First-principles data

| compound | functional | electronic density of states near the Fermi level (within about 0.2 eV) [states/eV per atom] | mean Fermi velocity ⟨vF⟩ [10⁵ m/s] | near-EF spin polarization [%] | largest atomic spin magnetic moment [μ_B] |
|---|---|---|---|---|---|
| L21 MnCo2Al | DFT (LDA) | 0.515 | 1.645 | 76.72 | 2.789 |